DFT results

vdW-DF2 gives Li2CuS2 (space group I-4, tetragonal) a total energy with respect to the P-4m2 configuration with 67% unlike-atom pairs of 40.03 meV/atom.